Simulation summary

1. gaseous pyrazole: binary-encounter-Bethe (BEB) theory on Hartree-Fock orbitals with an ωB97M-V threshold (remark: not checked against measurements) electron-impact ionization rate coefficient (Maxwellian electrons, kT = 2 eV) 2.9e-16 m³/s, electron-impact ionization rate coefficient (Maxwellian electrons, kT = 3 eV) 2.1e-15 m³/s, electron-impact ionization rate coefficient (Maxwellian electrons, kT = 5 eV) 1.3e-14 m³/s, electron-impact ionization rate coefficient (Maxwellian electrons, kT = 10 eV) 6.5e-14 m³/s
2. gaseous PO2⁺, singlet, cation of: phosphorus dioxide: ωB97X-D3(BJ) harmonic wavenumber (mode 1 of 4 in ascending order) 307 cm-1, harmonic wavenumber (mode 2 of 4 in ascending order) 308 cm-1, harmonic wavenumber (mode 3 of 4 in ascending order) 1156 cm-1, harmonic wavenumber (mode 4 of 4 in ascending order) 1634 cm-1
3. amorphous BN (sp²-bonded) containing one interstitial Ru atom, total charge +1, sample mean over the set of cells: PBEsol on r²SCAN geometries (remark: not checked against measurements; the glass is a bond-switching model; a saddle is unconfirmed) barrier to migrate 10 Å from its lowest site 2.08 eV
4. AlEt3 adsorbed on amorphous HfO2 with 6.7 OH per nm², molecular adsorption, coverage 0.84 nm⁻²: rev-vdW-DF2//r²SCAN+rVV10 (remark: not checked against measurements; one small patch, and a learned potential made the glass; counts from the monomer, though the vapour can be largely dimers) adsorption energy (negative if bound) -1.66 eV
5. Cu<sub>2</sub>O(100) with 5.6 bridging OH/nm² (model of native copper oxide), reaction [C2H5O]* + HfCl4 → Cl* + [C2H5O]HfCl3 at a full inhibitor layer of ethanol (bound by EtOH + OH* → C2H5O* + H2O; 5.6 per nm²), A = 1.43 nm², P = 10 Pa: transition-state theory on rev-vdW-DF2//r²SCAN+rVV10 (remark: not checked against measurements; a higher saddle may lie on the way; an unconfirmed saddle; other bonds change too; with estimated vibrations) log10 of the reverse rate constant in s⁻¹ (250 °C) -4.0
6. hydrogen interstitial (H_i) in amorphous In-Zn oxide with In:Zn = 2:1, 168-atom supercell, sample 4: HSE06 (relaxed in HSE06) (remark: a learned potential made the glass; the activation energy is too high, to judge by measurements) long-range migration barrier from the deepest site (charge +1) 1.39 eV
7. Al in Fm-3m, shear plane (110), shear direction [001], remaining stresses zero: r²SCAN (remark: past the first instability in r2SCAN) distance between the Al-Al neighbours that the load stretches most (at 21% shear strain) 3.087 Å, distance between the Al-Al neighbours that the load stretches most (at 24.5% shear strain) 3.144 Å, distance between the Al-Al neighbours that the load stretches most (at 28% shear strain) 3.204 Å, distance between the Al-Al neighbours that the load stretches most (at 31.5% shear strain) 3.268 Å, distance between the Al-Al neighbours that the load stretches most (at 35% shear strain) 3.336 Å
8. aqueous [Ta(O2)(OH)3(H2O)2], distorted pentagonal bipyramidal, singlet, ligand bound by 2 O; ligand, in any protonation state: peroxide: ωB97M-V/SMD//B3LYP-D4 with no outer waters intrinsic atomic orbital charge on Ta 1.94 e, intrinsic atomic orbital charge on the O2 ligand -0.98 e, mean intrinsic atomic orbital charge per hydroxide ligand -0.44 e, mean intrinsic atomic orbital charge per water ligand 0.19 e, intrinsic atomic orbital charge on the most positive H 0.441 e
9. AlN in P63mc, cleavage through a sheet of interstitial H in the (10-10) plane, wurtzite structure, 3.24 H per nm² or 1 per 2 primitive cells of the plane, neutral cell, cut between atomic planes 1.79 Å apart, with Al and N outermost on both sides: r²SCAN largest atomic magnetic moment (rigidly separated, far apart) 0.19 μB
10. bare m-ZrO<sub>2</sub>(-111) surface, C atom (in C3H8N; bonded to 3 H and N) of the adsorbed product of the step Hf(NEtMe)4 → Hf(NEtMe)3* + NEtMe*, surface concentration Γ = 0.75 nm⁻²: r²SCAN on r²SCAN+rVV10 geometries (remark: the product may have lower forms) Bader charge of C (ground state) 0.40 e, Bader charge of C (with the core hole, counting its charge) -0.76 e, adsorbate's gain of Bader electrons with the core hole (which overstates the charge transfer) 0.20
11. displacement of one H<sub>2</sub>O from aqueous [Al(H<sub>2</sub>O)<sub>6</sub>]³⁺ by CO<sub>3</sub>²⁻ to form [Al(HCO<sub>3</sub>)(OH)(H<sub>2</sub>O)<sub>4</sub>]⁺, ligand, in any protonation state: carbonate: r²SCAN-D4/SMD//B3LYP-D4 with no outer waters (remark: the same calculation in ωB97M-V/SMD missed its lab check; the method's mean absolute error on like measurements is 8.8 log units) log10 of the binding constant at 25 °C 30.4
12. low-density amorphous InGaZnO<sub>4</sub> (5.24 g/cm³), O atom (bonded to 1 In and 3 Zn; 3.98 Å from the defect) at interstitial H (charge +1; as a hydroxyl; nearest metals Zn at 2.4 Å, Zn at 2.4 Å, In at 2.7 Å, In at 2.7 Å and In at 2.7 Å): r²SCAN (remark: such values missed their lab check; a learned potential made the glass) quadrupole coupling C_Q of ¹⁷O 1.72 MHz, field-gradient asymmetry η 0.14
13. Cl_O substitution in the TiN(001)/amorphous HfO<sub>2</sub>/TiN(001) sandwich containing 5.2 extra O per nm², 2.3 Å from the outermost atomic plane of the electrode at interface 1, coordinated by 1 Hf and 1 Ti, 8.6×10¹³ cm⁻²: GGA-PBEsol (remark: one site in one model; only its sign was checked against measurements) shift of the electron barrier (positive if the effective work function rises) -0.03 eV
14. thermal ALD of CoAl on Al/Co-terminated CoAl(110) from Co(EtCp)2, then Al(CH3CH(CH2)CH3)3, doses: 10 Pa for 2 s then 100 Pa for 10 s, with 5 s purges: a mean-field microkinetic model on RPBE//rev-vdW-DF2 (worse than guessing on published processes) (remark: this model missed its lab check; the model has no sink for the precursor's carbon, so any that stays limits growth; no growth of CoAl; that may be false, as this functional puts deposition too far uphill) net Al growth per cycle (400 °C) 0.00 atoms/nm², net Co growth per cycle (400 °C) 0.00 atoms/nm²
15. methylated silica glass (SiCOH) with three Si atoms per methyl group (simulation cell Si<sub>30</sub>C<sub>10</sub>O<sub>55</sub>H<sub>30</sub>), reaction Si-O + H2 → Si-H + H-O of one molecule with one Si-O bond, single typical site: bond length 1.61 Å, Si under attack with 4 O neighbors, departing O with 2 Si neighbors and a bond angle of 132°: r²SCAN on r²SCAN+rVV10 geometries (remark: not checked against measurements; the glass is a bond-switching model) energy of the molecule beside the bond before it reacts (relative to the free gas and the empty glass) -0.02 eV
16. CHCHCH(ads) → C<sub>2</sub>H<sub>2</sub>(ads) + CH(ads) on Cu(111): r²SCAN+rVV10//rev-vdW-DF2 (remark: not checked against measurements) reaction energy (each species adsorbed separately) 0.89 eV